When Cu$_{7}$Ge in #225 is calculated with PET-OMAD-S (machine-learned potential), the volume is 12 Å³/atom.

When ordered Ga$_{0.5}$Al$_{0.5}$As$_{0.75}$Sb$_{0.25}$ in #42 is calculated with DFT (LDA), the electron effective mass is 0.13 m_e.

When Mo2SSe2Te in R3m (+2.4% biaxial strain in the (0001) plane, other dimensions held) is calculated with MACE-MPA-0+D3(BJ) (machine-learned potential), the lowest optical phonon at the zone centre (negative if imaginary) is 20.92 cm⁻¹.

When CaLi$_{2}$In in #225 is calculated with DFT-r2SCAN, the density is 3.174 g/cm³, the mean distance to the nearest neighbour is 3.061 Å, the lattice constant a is 7.068 Å and the mean distance from the Li site to its 8 nearest neighbours is 3.061 Å.

We ran MS0 on CdGa$_{4}$Sb$_{4}$Se in #160 and found that its formation energy is -0.2 eV/atom.

When orthorhombic nickel germanide (under biaxial strain of +1.6% in the (010) plane, other dimensions fixed) is calculated with DFT-HSE06, the lowest optical phonon at the zone centre (negative if imaginary) is 105.3 cm⁻¹.

When K2PbGeBr6 in R3 (at 3 GPa) is calculated with DFT (LDA) (remark: doubtful: it relaxed to a cell whose proportions differ from the given one's by over 8%; without LO-TO splitting), the highest zone-center phonon is 186 cm-1.

When SrCdAsI in #166 (under biaxial strain of +2% in the (0001) plane, other dimensions fixed) is calculated with r²SCAN+rVV10, the calculated smallest direct gap is 0.877 eV.

We ran DFT (LDA) on WAlO$_{4}$ in #65 (+1% biaxial strain parallel to (001)) and found that its density of states within about 0.2 eV of the Fermi level is 0.223 states/eV per atom, its energy relative to the unstrained cell is 3.031 meV/atom and its mean in-plane stress, positive in tension is 5.323 GPa.

When La$_{3}$SeS$_{2}$ in #164 is calculated with DFT-HSE06, the volume is 26 Å³/atom.

When RuCu$_{4}$ in #166 is calculated with DFT-PBEsol, the lowest optical phonon at the zone centre (negative if imaginary) is 70.32 cm⁻¹.

We ran DFT-PBEsol on TiMoRu$_{3}$Ir$_{3}$ in #99 (remark: without LO-TO splitting) and found that its highest zone-center phonon is 257 cm-1.